r²SCAN+rVV10 gives monoclinic RbKCuVSe4 (P2/c) a calculated band gap of 0.9 eV. r²SCAN+D4 gives triclinic arsenenic acid (P1) a shear modulus of 38 GPa and a Young's modulus of 98 GPa. LDA predicts that tetragonal strontium magnesium germanide (Sr10Mg21Ge15) (I4/m) has a net magnetic moment of 0.0 μB per atom. r²SCAN+rVV10 predicts that a monoclinic ZnIn2SiP4(100) slab (Pc) (remark: may be polar) has a surface energy of 0.9 J/m².